Calculated properties

rVV10 gives In2Po5 (C2/m) a ΔEf of -0.10 eV per atom. DFT-r2SCAN gives bromine substituting for selenium (Br_Se) in a sheet of Mo2S2SeTe (1 out of 6) (remark: doubtful) an EA of 3.90 eV. mBEEF predicts that the (100) facet of orthorhombic NiNaO2 (Pmmn) (slab thickness = 11.2 Å) has a work function of 4.40 eV. DFT-PBEsol gives rhombohedral AgPdPtB (R3m) a density of states N(E) averaged over approximately EF ± 0.4 eV of 0.243 states/eV per atom. r²SCAN+rVV10 predicts that a neutral antimony monovacancy (V_Sb) (site 3 of 3) in triclinic ScSb3Se4Te2 (P1) (30 atoms per supercell) (remark: doubtful: the moment doesn't fit the electron count, so bands are partly filled on this k-mesh) has a net μ_spin per cell of 0.646 Bohr magnetons and a maximum spin magnetic moment on a single atom of 0.143 Bohr magnetons. SevenNet-0 (machine-learned potential) predicts that a neutral As vacancy in Hf6GeAs2 (P31m) (27-atom cell, from the pure elements) has an E_f of 3.39 eV. TM predicts that a neutral Br vacancy in CsScCdBr6 (P312) (27-atom cell) has a net μ_spin per cell of 1 Bohr magnetons and a maximum spin magnetic moment on a single atom of 0.447 Bohr magnetons. DFT (LDA) gives rhombohedral CuNiLa2O6 (R-3) a density of states N(E) averaged over approximately EF ± 0.2 eV of 0.366 states/eV per atom. HSE12 gives the (100) facet of tetragonal MoTi2Ge2 (P4/mbm) (slab thickness = 13.2 Å) a density of states N(E) averaged over approximately EF ± 0.2 eV of 0.466 states/eV per atom. PET-MAD-S 1.6 (machine-learned potential) predicts that Ba substituting for La in LaPdSn (Pnma) (1 in 8) has an energy of substitution of 0.75 eV. WC gives the (11-20) facet of trigonal Hf2CN4 (P-3m1) (slab thickness = 8.8 Å) (remark: doubtful: it includes the strain energy of another functional's geometry) a surface energy γ of 1.45 J/m^2. DFT-HSE06 gives Fe3Ir (R-3m) a computed energy band gap of 0.00 eV. DFT-HSE06 predicts that a neutral barium monovacancy (V_Ba) in tetragonal Ru2BaBP (I4mm) (supercell size: 25 atoms, reference: pure elements) (remark: doubtful: it includes the strain energy of another functional's geometry) has an E_f of 3.41 eV. DFT-HSE06 predicts that the (10-11) surface of SrTa2O6 (P-31m) (10.4 Å film) has a ⟨dNN⟩ of 1.967 Å, a slab thickness d between the centres of the outermost atoms of 9.138 Å and a smallest interatomic separation of 1.793 Å. DFT-r2SCAN gives strontium substituting for barium (Sr_Ba) (site 2 of 3) in rhombohedral La3Ba5S8 (R-3m) (1 out of 10) a density of states N(E) averaged over approximately EF ± 0.4 eV of 0.342 states/eV per atom. MS2 predicts that Ta4AlRh11 (I4/mmm) has a density of states N(E) averaged over approximately EF ± 0.4 eV of 0.453 states/eV per atom.